DFT results

When CaCu2Ga3 (space group P6/mmm) is calculated with r²SCAN, the bulk modulus is 87 GPa.

When Ta2PdAl3 (space group P63/mmc) is calculated with r²SCAN, the bulk modulus is 181 GPa.

We ran r²SCAN on Ti2FeCoSb2 (space group R3m) and found that its bulk modulus is 129 GPa.

When Sm3Au3Sb4 (space group I-43d) is calculated with r2SCAN+rVV10, the bulk modulus is 89 GPa.

When Sc2HfPt3Ge3 (space group Amm2) is calculated with r²SCAN, the bulk modulus is 164 GPa.

When La6RhO12 (space group R-3) is calculated with r²SCAN, the bulk modulus is 127 GPa.

We ran r²SCAN on Ag2Zn2TeO6 (space group C2/m) and found that its bulk modulus is 77 GPa.

When Pt2NiIn (space group P4/mmm) is calculated with r²SCAN, the bulk modulus is 199 GPa.

When Mg2Au9 (space group C2/m) is calculated with r²SCAN, the bulk modulus is 135 GPa.

When C6H11Cd2Cl5N2O3 (space group P-1) is calculated with r2SCAN+rVV10, the bulk modulus is 18 GPa.

We ran r²SCAN on TiNb5Mn6 (space group Immm) and found that its bulk modulus is 226 GPa.

We ran r2SCAN+U on MgCr2O2(PO4)2 (space group P1) and found that its bulk modulus is 120 GPa.

When Ba2CrZrO6 (space group I4/mmm) is calculated with r2SCAN+U, the bulk modulus is 170 GPa.

We ran r²SCAN on ternary skutterudite Rh2Ge3S3 (space group R-3) and found that its bulk modulus is 122 GPa.

When MoFe3 (space group Fm-3m) is calculated with r²SCAN, the bulk modulus is 201 GPa.

When Ca2LaRhO6 (space group P2_1/c) is calculated with r²SCAN, the bulk modulus is 124 GPa.